Computed values

Calculations on MoCo₃Ni₄ (100) in I4/mmm (slab thickness = 6.9 Å) with r2SCAN yield a net magnetic moment μ of 0.96 μ_B/atom. Calculations on the (100) surface of Pd13Ni2 in P-1 (9.3 Å film) with HSE06 yield a net magnetic moment μ of 0.49 μ_B/atom.